r2SCAN on r2SCAN+rVV10 geometries run on 2H-MoS2 (P63/mmc) with a substitutional F_S density of 7.7×10²⁰ cm⁻³ (2.08% of the S sublattice), layered bulk, q = 0 dopants in a periodic supercell, cell fixed at the host r2SCAN+rVV10 lattice, dopant site m, spin-orbit coupling not included (remark: not checked against measurements) finished: calculated band gap Eg of the undoped host = 1.030 eV
DFT (r2SCAN) run on Si3Ge (P-4m2) with N on 1.04% of the Si sites (3.8×10²⁰ cm⁻³), ordered alloy, periodic array of neutral dopants, site beside 4 Si, at the undoped r2SCAN lattice, site symmetry m, no spin-orbit coupling (remark: not checked against measurements) finished: calculated band gap Eg of the undoped host = 0.553 eV
HSE06 on r2SCAN geometries run on N-doped InSb (F-43m, 9.0×10²⁰ cm⁻³, 6.25% of Sb sites substituted), ordered doping with neutral centers, lattice parameters constrained to undoped r2SCAN+rVV10 values, excluding spin-orbit coupling (remark: not checked against measurements) finished: calculated band gap Eg of the undoped host = 0.320 eV
DFT (r2SCAN) run on cubic SrTiO3 (Pm-3m) with Y on 12.5% of the Sr sites (2.1×10²¹ cm⁻³), periodic array of neutral dopants, at the undoped r2SCAN lattice, no spin-orbit coupling (remark: not checked against measurements) finished: calculated band gap Eg of the undoped host = 2.279 eV
DFT (r2SCAN) run on cubic ZnS (F-43m) with a 1.56% Br fraction on the S sublattice (4.0×10²⁰ cm⁻³), neutral dopants arranged periodically, fixed undoped r2SCAN cell, without spin-orbit interaction (remark: not checked against measurements) finished: calculated band gap Eg of the undoped host = 2.704 eV
DFT (r2SCAN) run on Te-doped InSb (F-43m, 4.5×10²⁰ cm⁻³, 3.12% of Sb sites substituted), ordered doping with neutral centers, lattice parameters constrained to undoped r2SCAN+rVV10 values, excluding spin-orbit coupling (remark: not checked against measurements) finished: calculated band gap Eg of the undoped host = 0.106 eV
LAK on r2SCAN geometries run on Y-doped InAs (F-43m, 2.8×10²⁰ cm⁻³, 1.56% of In sites substituted), ordered doping with neutral centers, lattice parameters constrained to undoped r2SCAN+rVV10 values, excluding spin-orbit coupling (remark: not checked against measurements) finished: calculated band gap Eg of the undoped host = 0.589 eV, calculated HOMO–LUMO gap of the doped supercell over the sampled k-points = 0.657 eV
LAK on r2SCAN geometries run on heavily Cd-doped 4H-SiC (P6_3mc) with 6.25% substitution on the Si sublattice (3.0×10²¹ cm⁻³), periodic supercell, dopant charge state q = 0, h site next to 4 C, undoped r2SCAN cell parameters, site point group 3m, SOC not included (remark: not checked against measurements) finished: calculated band gap Eg of the undoped host = 3.008 eV